First-principles data

Within r²SCAN+rVV10, Cs2RbOCl (space group Cmcm) is found to have a principal EFG component Vzz at the Cs site of 14.5 ×10²¹ V/m², an asymmetry parameter of the electric field gradient at Cs of 0.21, a magnitude of CQ(Cs) of 1.21 MHz, a maximum cesium nuclear quadrupole resonance (NQR) frequency of 0.257 MHz, a principal EFG component Vzz at the Rb site of -13.0 ×10²¹ V/m² and an asymmetry parameter of the electric field gradient at Rb of 0.64.

Within r²SCAN+rVV10, Cs3KNp2Te6 (space group C2/m) is found to have a principal EFG component Vzz at the K site of 0.94 ×10²¹ V/m², an asymmetry parameter of the electric field gradient at K of 0.37, a magnitude of CQ(K) of 1.37 MHz and a maximum potassium nuclear quadrupole resonance (NQR) frequency of 0.700 MHz.

Within r2SCAN meta-GGA, LaMgAg (space group P-62m) is found to have a principal EFG component Vzz at the La site of -2.05 ×10²¹ V/m², an asymmetry parameter of the electric field gradient at La of 0.66, a magnitude of CQ(La) of 10.2 MHz, a maximum lanthanum nuclear quadrupole resonance (NQR) frequency of 2.09 MHz, a principal EFG component Vzz at the Mg site of -0.20 ×10²¹ V/m² and an asymmetry parameter of the electric field gradient at Mg of 0.52.

PbCuNiF6 (space group C2/c) was studied in r²SCAN+U, where its principal EFG component Vzz at the Pb site equals 9.28 ×10²¹ V/m², its asymmetry parameter of the electric field gradient at Pb equals 0.99, its principal EFG component Vzz at the Cu site equals 29.9 ×10²¹ V/m², its asymmetry parameter of the electric field gradient at Cu equals 0.02, its magnitude of CQ(Cu) equals 159 MHz and its maximum copper nuclear quadrupole resonance (NQR) frequency equals 79.5 MHz.

C15H16O3S (space group Pc) was studied in r²SCAN+rVV10, where its principal EFG component Vzz at the S site equals -18.5 ×10²¹ V/m², its asymmetry parameter of the electric field gradient at S equals 0.28, its magnitude of CQ(S) equals 31.1 MHz and its maximum sulfur nuclear quadrupole resonance (NQR) frequency equals 15.7 MHz.

calcium dihydrogen phosphate (CaH4P2O8) (space group P-1) was studied in r2SCAN meta-GGA, where its principal EFG component Vzz at the Ca site equals -3.33 ×10²¹ V/m², its asymmetry parameter of the electric field gradient at Ca equals 0.96, its magnitude of CQ(Ca) equals 3.29 MHz and its maximum calcium nuclear quadrupole resonance (NQR) frequency equals 0.635 MHz.

Ca2YMg6 (space group P6/mmm) was studied in r2SCAN meta-GGA, where its principal EFG component Vzz at the Mg site equals 1.31 ×10²¹ V/m², its asymmetry parameter of the electric field gradient at Mg equals 0.72, its magnitude of CQ(Mg) equals 6.33 MHz and its maximum magnesium nuclear quadrupole resonance (NQR) frequency equals 1.75 MHz.

PbPaWO6 (space group P-31c) was studied in r2SCAN meta-GGA, where its principal EFG component Vzz at the Pb site equals -0.21 ×10²¹ V/m², its asymmetry parameter of the electric field gradient at Pb equals 0.00, its principal EFG component Vzz at the W site equals -18.4 ×10²¹ V/m², its asymmetry parameter of the electric field gradient at W equals 0.00, its principal EFG component Vzz at the O site equals 2.65 ×10²¹ V/m² and its asymmetry parameter of the electric field gradient at O equals 0.45.